DFT results

When AgPd2FeO4 (C2/m, no. 12) is calculated with DFT-PBEsol, the density of states within about 0.2 eV of the Fermi level is 0.647 states/eV per atom, the spin polarisation near the Fermi level is -26.51 % and the largest spin moment on one atom is 1.704 μB.
We ran DFT-PBE on FeGe2 (Fmmm, no. 69) ((001) plane strained biaxially by +2%, remaining dimensions unchanged) and found that its magnetic moment is 0.0 μB per atom.